Calculated properties

At the r²SCAN level, an O atom (bonded to 2 In and 1 Ga; 2.89 Å from the defect) at an O vacancy (charge +2; the missing O was bonded to 2 In and 1 Zn; nearest metals In at 2.5 Å, Zn at 2.6 Å, In at 2.7 Å, Ga at 3.3 Å and Ga at 3.6 Å) in amorphous InGaZnO4 of low density (4.75 g/cm³) (remark: not checked against measurements; a learned potential made the glass; the structure isn't a minimum in HSE06; includes a lasting rearrangement of the glass; without the cell's charged background, about 0.2 eV higher per unit of positive charge; with the core hole its sign may differ) shows an initial-state ΔBE(O 1s) vs. the O mean in the defect-free film of 0.51 eV and an initial-state ΔBE(O 1s) vs. the same atom without the defect of -0.10 eV.
At the optB88-vdW//r2SCAN+rVV10 level, the reaction [C4H9N]H* + RuO4 → [C4H9N]ORuO2(OH)* at a full inhibitor layer of butylamine (bound by BuNH2 → C4H10N* + ½ H2; 6.1 per nm²) on pristine Cu(111) (slab cell with a surface area of 1.48 nm²) (remark: not checked against measurements) shows a reaction energy before product desorption, relative to the separated reactants of -0.99 eV.